Simulation summary

| compound | space group | case | method | computed band gap [eV] | experimental value |
|---|---|---|---|---|---|
| Mo | R-3m | - | PBEsol | 0.00 | Mo (Im-3m): band gap = 0 eV (a metal, no gap) |
| BaLa2HfO6 | R3 | on the lattice of SrLa2HfO6 | HSE06 | 5.55 | - |
| rhodium monophosphide | #194 | - | r2SCAN | 0.00 | RhP (phase not stated): band gap = 0 eV (a metal, no gap) |
| orthorhombic tridymite (silicon(IV) oxide) | #20 | under an applied pressure of 3 GPa | HSE06 | 7.69 | SiO2 (hexagonal, P3121) at ambient pressure: band gap = 8.9 eV (direct) |
| B3PAsSb | #156 | under an applied pressure of 4 GPa | vdW-DF-cx | 0.45 | - |
| Ag2GaBTe2Se2 | #5 | - | HSE06 | 1.75 | - |
| SrCaNBr | #186 | same cell size and shape as SrCaNI | GW (G₀W₀@HSE06) | 3.18 | - |
| LaCoAl | #12 | - | LAK | 0.00 | - |
| MgCdPbSiPAs3 | #1 | - | DD-RSH-CAM | 0.84 | - |
| B7NP6 | I-4m2 | - | B3PW91 | 1.80 | - |
| ordered Cd0.875Zn0.125S | #156 | - | HSE06 | 2.24 | - |
| TiV2C2N | #5 | - | r2SCAN | 0.00 | - |
| WRuSiGe3 | #8 | - | HISS+SOC | 0.00 | - |
| barium titanium trisulfide | #99 | - | r2SCAN | 0.00 | BaTiS3 (hexagonal, P63cm): band gap = 0.3 eV (approximate value) |
| Sb4Se4Br3Cl | #8 | - | HSE06+D3(BJ) | 1.38 | - |
| Ni2Ag3 | #166 | same cell size and shape as Pt2Ag3 | HSE06 | 0.00 | - |